DFT results

Crystal, Space group, System, Method, Result
ordered NbAs0.25P0.75, "Pmm2, orthorhombic", -, SevenNet-l3i5 (machine-learned potential), E_f -0.91 eV per atom
CsSnI2Br perovskite, "P4/mmm, tetragonal", -, SCAN, effective mass of electrons 0.07 mₑ
K4Na4SiGe3As8, "C2, monoclinic", -1.2% biaxial strain in the (001) plane, PBE0@PBE, "calculated direct gap Eg,dir 2.134 eV"
BiMn2VO7, "Cm, monoclinic", +2% biaxial strain in the (001) plane, GGA-PBE, largest Mn–ligand distance in the first coordination shell 2.134 Å; out-of-plane strain ε⊥ for the (001) orientation -1.369 %